First-principles data

Mg3Ir2RhSi3 (P-62m) / PET-OMAD-S (machine-learned potential) / arithmetic mean of the Voigt and Reuss shear moduli: 68.85 GPa / polycrystalline Young's modulus (Hill): 179.9 GPa / C11: 266.9 GPa / C12: 144.5 GPa / C13: 100.5 GPa / C33: 199.4 GPa
Ir2Cu2Pd (R-3m) / PET-OMat-S (machine-learned potential) / arithmetic mean of the Voigt and Reuss shear moduli: 95.55 GPa / polycrystalline Young's modulus (Hill): 249.2 GPa / C11: 389.3 GPa / C12: 144.5 GPa / C13: 126.1 GPa / C33: 339.3 GPa
MnPtSe4 (P-1) / rVV10 / arithmetic mean of the Voigt and Reuss shear moduli: 22.88 GPa / polycrystalline Young's modulus (Hill): 58.78 GPa / highest Gamma-point phonon wavenumber of the calculated cell: 244.6 cm^-1 / maximum site-projected spin moment: 2.945 μ_B / Poisson's ratio (Hill): 0.284
Ta3Mo5 (P-4m2) / EAM (force field) / arithmetic mean of the Voigt and Reuss shear moduli: 101.5 GPa / polycrystalline Young's modulus (Hill): 267.5 GPa / C11: 381.4 GPa / C12: 171.2 GPa / C13: 179.2 GPa / C33: 370.3 GPa
NbFe4 (I4/mmm) / PET-OMat-S (machine-learned potential) / arithmetic mean of the Voigt and Reuss shear moduli: 59.49 GPa / polycrystalline Young's modulus (Hill): 160.1 GPa / C11: 220.5 GPa / C12: 137.9 GPa / C13: 149.8 GPa / C33: 247.1 GPa
Hg2Cd2S3Te (R3m) / PET-OMat-S (machine-learned potential) / arithmetic mean of the Voigt and Reuss shear moduli: 14.82 GPa / polycrystalline Young's modulus (Hill): 40.04 GPa / C11: 66.81 GPa / C12: 32.12 GPa / C13: 31.59 GPa / C33: 78.32 GPa
RbSnInF6 (P1) / PET-MAD-S 1.6 (machine-learned potential) (remark: doubtful) / arithmetic mean of the Voigt and Reuss shear moduli: 11.81 GPa / polycrystalline Young's modulus (Hill): 29.65 GPa / Poisson's ratio (Hill): 0.255 / aggregate compressional wave velocity V_P: 2.779 km/s / polycrystalline transverse sound velocity: 1.593 km/s / Debye characteristic temperature from elastic data: 204.2 K
GaAlB2N4 (Amm2) / MACE-MPA-0+D3(BJ) (machine-learned potential) / arithmetic mean of the Voigt and Reuss shear moduli: 136.3 GPa / polycrystalline Young's modulus (Hill): 342.0 GPa / Poisson's ratio (Hill): 0.254 / Vickers hardness H_V from an empirical formula: 20.59 GPa / aggregate compressional wave velocity V_P: 9.658 km/s / polycrystalline transverse sound velocity: 5.544 km/s
ScAuAg (I4mm) / PET-OMat-S (machine-learned potential) / arithmetic mean of the Voigt and Reuss shear moduli: 42.63 GPa / polycrystalline Young's modulus (Hill): 112.1 GPa / C11: 124.3 GPa / C12: 93.13 GPa / C13: 72.95 GPa / C33: 185.0 GPa
BaScMg2In2 (P-3m1) / PET-OMat-S (machine-learned potential) / arithmetic mean of the Voigt and Reuss shear moduli: 20.58 GPa / polycrystalline Young's modulus (Hill): 51.08 GPa / C11: 76.30 GPa / C12: 29.06 GPa / C13: 11.16 GPa / C33: 51.39 GPa
Zr4AsO2S (P-6m2) / MACE-MPA-0 (machine-learned potential) / arithmetic mean of the Voigt and Reuss shear moduli: 57.74 GPa / polycrystalline Young's modulus (Hill): 154.9 GPa / C11: 221.5 GPa / C12: 130.7 GPa / C13: 136.8 GPa / C33: 215.8 GPa
BaVBiO6 (P312) / PET-OMAD-S (machine-learned potential) / arithmetic mean of the Voigt and Reuss shear moduli: 29.42 GPa / polycrystalline Young's modulus (Hill): 78.71 GPa / C11: 172.6 GPa / C12: 105.5 GPa / C13: 43.70 GPa / C33: 82.22 GPa